SG4 predicts that Pd2S3 [R-3m] has a computed bandgap of 0.00 eV.

DFT-LDA gives CsNiRhCl6 [P-31m] a computed bandgap of 0.00 eV.

HSE predicts that HfZrSnS6 [P3m1] has a computed bandgap of 0.00 eV.

GGA-PBEsol gives ordered AgCdIn0.5Ga0.5 [Pm] a computed bandgap of 0.00 eV.

PBEsol+DMFT gives Nb2MoSe4Te2 [P3m1] a computed bandgap of 0.00 eV.

HSE12 gives CsY2TlTe4 [P-6m2] a computed bandgap of 1.91 eV.

r²SCAN gives Ba3Bi2Se7 [I4/mmm] a computed bandgap of 0.00 eV.

r²SCAN+D3(BJ) predicts that C6H13ClN2 [Cmc21] has a computed bandgap of 5.23 eV.